Computed values

| crystal | space group | system | functional | remark | result |
|---|---|---|---|---|---|
| Sr4SeS3 | Pm-3m | - | Boltzmann equation in r2SCAN | - | Wigner coherence term as a fraction of the total lattice thermal conductivity at 300 K (r2SCAN, Boltzmann transport) 2.19 %; r2SCAN Boltzmann-transport lattice thermal conductivity anisotropy (highest/lowest direction) at 300 K 1.00; smallest eigenvalue of the κ_L tensor at 300 K (r2SCAN-BTE) 9.07 W/(m K); average frequency-normalised phonon linewidth at 300 K (Boltzmann transport, r2SCAN) 1.37 %; Tr(κ_L)/3 at 300 K from DFT (r2SCAN) and the Boltzmann transport equation 9.07 W/(m K); r²SCAN κ_l,avg at T = 300 K and grain size d = 20 nm 2.79 W/(m K) |
| Ca2Rh3Au | R-3m | - | DFT (PBEsol) | - | mean atomic volume 17.9 A^3/atom |
| ZnInGaTe4 | I-4 | - | Boltzmann equation in r2SCAN+rVV10 | - | Wigner coherence term as a fraction of the total lattice thermal conductivity at 300 K (r2SCAN, Boltzmann transport) 1.08 %; r2SCAN Boltzmann-transport lattice thermal conductivity anisotropy (highest/lowest direction) at 300 K 1.27; smallest eigenvalue of the κ_L tensor at 300 K (r2SCAN-BTE) 3.69 W/(m K); average frequency-normalised phonon linewidth at 300 K (Boltzmann transport, r2SCAN) 0.95 %; Tr(κ_L)/3 at 300 K from DFT (r2SCAN) and the Boltzmann transport equation 4.34 W/(m K) |
| NaGeSbTe3 | P3m1 | (11-20) surface | r2SCAN meta-GGA | - | surface formation energy 0.33 J/m2 |
| SrGa2As2 | P2/m | (210) face | r2SCAN meta-GGA | - | ionization potential 3.71 eV |
| NdNbO4 | I41/a | temperature: 300, grain: 20, mass of: Nd, mass: 244.0 | Boltzmann equation in PET-OMat, on a structure that the potential relaxed and DFT didn't, with Nd's mass set to 244 | - | κ_ph,avg (grain size 20 nm, T = 300 K, MLIP-BTE, mass of one species changed) 2.17 W/(m K) |
| Ag2ZnBr2Cl2 | C2 | - | r2SCAN meta-GGA | - | clamped-ion permittivity ε_∞ computed with the r2SCAN functional 3.66 |
| YMoN3 | C2/c | - | HSE06 hybrid DFT | - | theoretical direct gap E_g^dir 3.20 eV; theoretical electronic band gap E_g with SOC included 2.98 eV |
| La2PtSi2 | C2/m | (001) surface | r2SCAN meta-GGA | - | surface formation energy 0.94 J/m2 |
| MgTeO4 | P21/c | - | r2SCAN meta-GGA | - | modulus of rigidity 96 GPa; Young's modulus of elasticity 238 GPa |
| Sc2SnSb | R-3m | - | r2SCAN, for the best-conducting or the mean polarisation | above a zero of ε1 at 1.68 eV that is too damped to count | energy of the lowest-lying plasmon mode for the most conducting or the mean polarization 14.94 eV |
| BiWSbO6 | C2 | - | r2SCAN meta-GGA | - | D_calc 7.99 g cm⁻³; decomposition energy (negative if stable) 13 meV/atom; atomization energy per atom 5.12 eV atom⁻¹ |
| Ag2SnSe2S | Cmc21 | - | Boltzmann equation in r2SCAN+rVV10 | - | average frequency-normalised phonon linewidth at 300 K (Boltzmann transport, r2SCAN) 12.60 % |
| TaSe4 | P4/mcc | - | r2SCAN+rVV10 | - | net magnetic moment μ 0.00 μ_B/atom |
| CsCdP | P63/mmc | - | HSE06 hybrid DFT | - | mean atomic volume 32.9 A^3/atom |
| Cd4Te2SeS | I-42m | - | strained cells' stresses (r2SCAN+rVV10) | - | longitudinal elastic constant c_l (input to AMSET) 68 GPa |